First-principles data

RPBE//r2SCAN+rVV10 predicts that the reaction 1/2 H2(g) → H(surface) on Si(110), each top Si atom capped by one H, after adsorption of 6.4 H nm⁻² (1.25 nm² slab cell) (remark: r2SCAN+rVV10 missed its lab check on metals; a rebuilt layer, which a real surface needn't reach) has an avg. reaction energy, zero to current coverage of 0.09 eV and a mean energy change of the reaction on going from 4.8 nm⁻² to this coverage of -0.04 eV.